First-principles data

1. Ag3AuNi2 (P4/mmm, no. 123): HISS density of states within about 0.2 eV of the Fermi energy 0.234 states/eV per atom, spin polarisation in the vicinity of the Fermi level -2.00 %, max. atomic spin moment m_s 1.015 μ_B
2. AsBiMg2Rb2 (P4mm, no. 99): MN15 calculated bandgap energy 1.92 eV
3. Zr4B2SbS (P-6m2): SevenNet-0 (machine-learned potential) C44 57.37 GPa, polycrystalline Poisson's ratio ν (Hill average) 0.335, aggregate compressional wave velocity V_P 5.425 km/s, transverse acoustic velocity v_T in polycrystalline form 2.701 km/s, Debye temperature Θ_D from the average sound velocity 346.6 K
4. SrCaY4Ag4Au2 (Imm2): PBEsol volume per atom 23.7 A^3/atom
5. AgBa2CIr (P4/mmm, no. 123): PBEsol formation energy from the elements -0.12 eV/atom
6. NiCuAl (Imma): HSE06 calculated bandgap energy 0.00 eV
7. AuF6Ru (R-3, no. 148): PBEsol (remark: not the ground state) C11 17.51 GPa, C12 13.20 GPa, C13 15.12 GPa, C33 29.08 GPa, C44 -0.99 GPa, max. atomic spin moment m_s 1.557 μ_B
8. Ba3Bi2Ca3H3Sb (R32, no. 155): r2SCAN volume per atom 29.2 A^3/atom
9. BaMnO6SrTe (F-43m, no. 216): r2SCAN (remark: not the ground state; doubtful) directional harmonic mean hole mass ⟨1/m_h*⟩⁻¹ 0.798 m0
10. BiSSb3Te5 (Pm, no. 6), uniaxial strain ∥ [001]: -1.2%: rev-vdW-DF2 strain-induced change in total energy 0.417 meV atom⁻¹, σ (uniaxial, tension positive) -0.353 GPa
11. AgCd2InS4 (I-42m), -4.5% biaxial strain in the (001) plane, other dimensions held: HSE06 lowest zone-centre optic mode frequency (negative when imaginary) 28.46 cm-1
12. Tl2PbBr2I2 (C2/m): r2SCAN formation energy from the elements -1.00 eV/atom
13. niobium diboride (NbB2) (P63/mmc, no. 194): PET-OMat-S (machine-learned potential) formation energy from the elements -0.57 eV/atom [measured: NbB2 (P6/mmm): formation enthalpy = -60 kcal/mol, or -0.867 eV/atom (298 K)]
14. RbNaAu4P2 (I-4): PBEsol directional harmonic mean hole mass ⟨1/m_h*⟩⁻¹ 0.167 m0
15. SrCaS2 (R-3m): LDA conduction-band effective mass 0.39 m0
16. Li3Ru (P63/mmc), on the lattice of Mg3Ru: LDA net spin moment 0.25 Bohr magnetons per atom